Calculated properties

crystal  case  functional  remark  result
V_O near the interface of SiO₂ on Si₀.₇₅Ge₀.₂₅(001), Si₀.₇₅Ge₀.₂₅ lattice-matched in plane to Si  5.7 Å into the amorphous SiO2 from interface 1, total charge 0, reaction: Si-Si + a free H atom → Si• + H-Si, or a bridge of H  r2SCAN+rVV10  one path at one site in one model; the start is hardly a minimum; not checked against measurements  forward barrier 0.01 eV; reaction energy (final less initial state) -1.64 eV
O vacancy near the interface of HfO2/SiO2 on Si(001) (model 2)  0.5 Å into the amorphous SiO2 from interface 1, the upper (001) face of Si against SiO2, total charge 0, reaction: Si-Si + H2O → Si-OH + H-Si  r2SCAN meta-GGA  one path at one site in one model; the bonds that change differ from those named; not checked against measurements  forward barrier 2.45 eV; reverse barrier 2.39 eV; reaction energy (final less initial state) 0.07 eV
near-interface Ga-O bond (regular, non-defective) in SiO₂ on polar-face GaN  0.0 Å into the GaN from interface 1, the Ga face, (0001), of GaN against SiO2, total charge 0, reaction: Ga-O + H2 → Ga-H + H-O  HSE06 hybrid DFT  one path at one site in one model; an end point may not be fully relaxed; not checked against measurements  forward barrier 0.09 eV; reverse barrier 0.99 eV; reaction energy (final less initial state) -0.90 eV
Ga dangling bond (back-bonds to two As and one O) near Al₂O₃ on In₀.₅Ga₀.₅As(001) with a cation-terminated surface  0.5 Å into the In0.5Ga0.5As from interface 1, the upper cation-terminated (001) face of In0.5Ga0.5As against Al2O3, total charge 0, reaction: among the atoms of Ga-H + HCl, a step that breaks Cl-H and forms In-Cl, Al-O and H-H  r2SCAN+rVV10  one path at one site in one model; a more direct path may be much lower; the H2 is bound to the site; the start is hardly a minimum; not checked against measurements  forward barrier 0.02 eV
unsaturated Ge bond with Ge_2Si back-bonds near the SiO₂/Si₀.₂₅Ge₀.₇₅(001) interface, Si₀.₂₅Ge₀.₇₅ being strain-free  0.5 Å into the Si0.25Ge0.75 from interface 2, total charge 0, reaction: Ge-H → H in one of that atom's back bonds  HSE06 hybrid DFT  one path at one site in one model; this method missed its lab check  forward barrier 1.45 eV
an O vacancy near the interface of amorphous Al2O3 on ZnO(11-20)  2.1 Å into the amorphous Al2O3 from interface 1, total charge +2, reaction: H in the O vacancy + H on a nearby anion → the vacancy + H2  r2SCAN meta-GGA  one path at one site in one model; only one step of a longer route, starting from an intermediate; the reactants have a lower arrangement; not checked against measurements  forward barrier 0.10 eV; reaction energy (final less initial state) -0.30 eV
a Ge dangling bond (backed by three Ge) near the interface of GeO2 on Ge(001)  0.9 Å into the Ge from interface 1, total charge 0, reaction: Ge-H + NH3 → Ge-NH2 + H2  r2SCAN meta-GGA  one path at one site in one model; a route with other bond changes is lower; an end point may not be fully relaxed; not checked against measurements  forward barrier 1.84 eV; reverse barrier 1.61 eV
Si• dangling bond, back-bonded to O, O and Ge, near the SiO₂/Ge(001) interface  1.1 Å into the amorphous SiO2 from interface 2, total charge 0, reaction: Si• + H2 → Si-H + H  r2SCAN+rVV10  one path at one site in one model; the bonds that change differ from those named; the released atom ends up bonded, not free; an end point may not be fully relaxed; the path dips below its start; the same calculation in HSE06 missed its lab check  forward barrier 1.64 eV; reaction energy (final less initial state) 0.25 eV
O-vacancy center near the dielectric/semiconductor interface of HfO₂/SiO₂/s-Si₀.₅Ge₀.₅(001) (strained to Si)  1.1 Å into the amorphous SiO2 from interface 1, the upper (001) face of Si0.5Ge0.5 against SiO2, total charge 0, reaction: Si-Si + H2O → Si-OH + H-Si  HSE06 hybrid DFT  one path at one site in one model; may include a change elsewhere in the stack; not checked against measurements  forward barrier 0.46 eV; reverse barrier 2.74 eV; reaction energy (final less initial state) -2.28 eV
an In dangling bond (backed by two As and two O) near the interface of Al2O3 on In-terminated InAs(001)  1.0 Å into the InAs from interface 1, the upper cation-terminated (001) face of InAs against Al2O3, total charge 0, reaction: In-H → bare In + H in a nearby bond  RPBE  one path at one site in one model; the bonds that change differ from those named; HSE06 and r2SCAN have different tops; a lower spin state wasn't relaxed; not checked against measurements  forward barrier 1.27 eV; reverse barrier 1.32 eV
regular Al–O bond near the a-Al₂O₃/β-Ga₂O₃(2̄01) interface  1.1 Å into the amorphous Al2O3 from interface 2, total charge 0, reaction: Al-O + H2 → Al-H + H-O  r2SCAN meta-GGA  one path at one site in one model; not checked against measurements  forward barrier 1.18 eV; reverse barrier 0.03 eV; reaction energy (final less initial state) 1.15 eV
an O vacancy near the interface of Al2SiO5 on GaN(0001)  1.1 Å into the amorphous Al2SiO5 from interface 2, the N face, (000-1), of GaN against Al2SiO5, total charge 0, reaction: among the atoms of the O vacancy + H2, a step that breaks Al-Si and H-H and forms Al-H, Al-H, Al-H, O-Si and Si-H  HISS  one path at one site in one model; a more direct path may be much lower; not checked against measurements  forward barrier 2.06 eV; reverse barrier 2.31 eV
an O vacancy near the interface of amorphous ZrO2 on amorphous Al2O3  5.4 Å into the amorphous ZrO2 from interface 1, total charge 0, reaction: the O vacancy + H2 → 2 H on its cations  r2SCAN meta-GGA  one path at one site in one model; the start was held apart, and is no minimum; the H2 is bound to the site; a doubtful saddle; no saddle lies above both ends; the climb out of an intermediate well exceeds this barrier; more than one step, with one saddle converged; not checked against measurements  forward barrier 0.00 eV
an N vacancy near the interface of SiO2 on the polar faces of Al0.25Ga0.75N  3.9 Å into the Al0.25Ga0.75N from interface 1, the metal face, (0001), of Al0.25Ga0.75N against SiO2, total charge +2, reaction: H in the N vacancy → the vacancy + H on a nearby anion  HSE06 hybrid DFT  one path at one site in one model; not checked against measurements  forward barrier 2.11 eV
dangling bond on an N atom bonded to two Si and one Ga, near Si₃N₄/polar-Al₀.₂₅Ga₀.₇₅N interfaces  1.4 Å into the amorphous Si3N4 from interface 1, the metal face, (0001), of Al0.25Ga0.75N against Si3N4, total charge 0, reaction: N-H → bare N + H on a nearby anion  HISS  one path at one site in one model; a route with other bond changes is lower; not checked against measurements  forward barrier 1.50 eV; reverse barrier 0.49 eV
O-vacancy center near the dielectric/semiconductor interface of HfO₂/SiO₂/s-Si₀.₇₅Ge₀.₂₅(001) (strained to Si)  0.3 Å into the Si0.75Ge0.25 from interface 1, the upper (001) face of Si0.75Ge0.25 against SiO2, total charge 0, reaction: Si-Si + H2O → Si-OH + H-Si  HISS  one path at one site in one model; the molecule starts bonded to another atom; not checked against measurements  forward barrier 3.52 eV; reaction energy (final less initial state) 1.61 eV